| Crystal | Space group | Case | Method | Result |
|---|---|---|---|---|
| ordered SnS1.5Se0.5 | P3m1 | Sn-site Al (Al_Sn) (next to 6 S), 1 in every 8 substituted | HSE06 | theoretical widest gap in the density of states around EF 1.043 eV; theoretical energy gap between occupied and unoccupied states 0.000 eV; total spin magnetic moment of the cell 0.973 μ_B; max. atomic spin moment ms 0.076 μ_B |
| CdZn2Te3 | P3m1 | Te-site Cl (Cl_Te) (site 1 of 6), 1 in every 18 substituted | HSE06 | theoretical widest gap in the density of states around EF 1.207 eV; theoretical energy gap between occupied and unoccupied states 0.000 eV |